[r2SCAN+rVV10] (111)-oriented polar orthorhombic Hf₀.₅Zr₀.₅O₂ (space group Pca2_1) between short-circuited (0001)-oriented ruthenium electrodes, 6 cation planes thick, ordered alloy, hcp Ru strained to fit the film, abrupt single-domain model, polarization counted from cubic fluorite, polarized from bottom to top, with one added H atom in the bottom electrode, one per 45 Å², neutral cell (remark: not checked against measurements): formation energy of the added H (relative to H2 at 0 K, uncorrected) = 0.22 eV, Bader electron transfer ΔN (defect → bottom-electrode atoms) = -0.18, Bader electron transfer from the defect to the top electrode atoms = 0.01, Bader charge of the added H = -0.18 e, depth of the added H past the electrode's first metal plane = 0.64 Å